When Pd9Hf2Ca (P4/mmm, no. 123) is calculated with r²SCAN, the bare plasma frequency ωpl is 3.50 eV, the r.m.s. Fermi speed is 5.74 ×10⁵ m/s, the resistivity–mean free path product (ρλ) is 24.7 ×10⁻¹⁶ Ω m², the minimum plasma energy ħω_p is 3.47 eV, the largest principal plasma frequency is 3.51 eV and the figure of merit ρλ along the optimal transport axis is 23.1 ×10⁻¹⁶ Ω m².